Compound & Symmetry & System & Functional & Remark & Result & experiment \\
\hline
Cu4As6N12O & I-43m & at 9 GPa & PET-OMat-S (machine-learned potential) & - & cell volume per atom 12 Å3/atom & - \\
C2Cl6Br5SeTa & Cmc21 & - & r²SCAN+D3(BJ) & - & theoretical energy gap 2.1 eV & - \\
orthorhombic ordered In$_{0.2}$Ga$_{0.8}$Sb & Imm2 & lattice fixed to that of InAl$_4$Sb$_5$ & HSE06 & - & theoretical minimum direct energy gap 0.442 eV & - \\
rhombohedral Na$_3$VTe$_4$ & R3m & - & HSE06 & - & formation energy per atom -0.7 eV per atom & - \\
monoclinic Y$_6$CSb$_2$S$_3$ & C2/m & - & MACE-MPA-0 (machine-learned potential) & - & cell volume per atom 24 Å3/atom & - \\
tetragonal TaV$_5$Rh$_2$ & P-4m2 & +1% equibiaxial strain in (001) & r2SCAN & - & theoretical energy gap 0.0 eV & - \\
monoclinic AgBiSiSe$_4$ & C2 & C2 configuration & vdW-DF2 & - & electron band mass 1.61 m_0 & - \\
cubic BaBiS$_3$ & Pm-3m & - & MACE-MPA-0 (machine-learned potential) & - & cell volume per atom 29 Å3/atom & - \\
triclinic MgGaAlS$_3$Se & P1 & - & MACE-MPA-0 (machine-learned potential) & - & cell volume per atom 24 Å3/atom & - \\
trigonal Hf$_2$ZrSiC$_4$ & P3m1 & P3m1 chemical order, 30% hetero-pairs & PBEsol & - & formation energy per atom -0.2 eV per atom & - \\
SnHfBr6 & C2/m & - & rev-vdW-DF2 & - & formation energy per atom -1.4 eV per atom & - \\
triclinic AgCu$_3$In & P-1 & - & PET-OMat-S (machine-learned potential) & - & bulk modulus B 93 GPa & - \\
cubic CsH & Pm-3m & +1% equibiaxial strain in (111) & HSE06 & - & theoretical energy gap 3.6 eV & CsH (Fm-3m): band gap = 4.4 eV (at zero pressure) \\
SnCdSSe & Pm & on the lattice of SnGeSSe & vdW-DF-cx & - & theoretical energy gap 0.0 eV & - \\
trigonal TlCdCrBr$_6$ & P312 & - & sX-LDA & - & theoretical energy gap 1.8 eV & - \\
rhombohedral MgZn$_6$Se$_5$Te$_2$ & R3m & - & PET-OMAD-S (machine-learned potential) & - & bulk modulus B 54 GPa & - \\
Ni3Cu7 & Cm & - & BEEF-vdW & doubtful: it includes the strain energy of another functional's geometry & formation energy per atom 0.0 eV per atom & - \\
orthorhombic SnTe$_3$ & Cmcm & - & BEEF-vdW & - & cell volume per atom 34 Å3/atom & - \\
orthorhombic Co$_3$Pd$_5$ & Pmm2 & - & PBEsol & - & cell volume per atom 13 Å3/atom & - \\
tetragonal CaMoO$_4$ & P4/nbm & - & HSE06 & - & density ρ 4.258 g/cc; mean nearest-neighbour distance 1.888 Å; a 5.620 Å; unit cell dimension c 4.940 Å; mean Ca-site bond distance (CN = 6) 2.476 Å & CaMoO4 (powellite, I41/a): density = 4.23 g/cm³ \\
rhombohedral Pb$_4$CdS$_3$Se$_2$ & R3m & +1.5% equibiaxial strain in (11-20) & SCAN+rVV10 & - & theoretical energy gap 0.7 eV & - \\
triclinic La$_2$AgAuO$_4$ & P-1 & +1% axial strain in the [010] direction & DD-r²SCANH & - & theoretical energy gap 3.4 eV & - \\
cubic MnPtSn & F-43m & lattice fixed to that of UPtSn & PBEsol & - & bulk modulus B 33 GPa & - \\
orthorhombic Sc$_2$Ni$_3$ & Cmce & - & r2SCAN & - & cell volume per atom 15 Å3/atom & - \\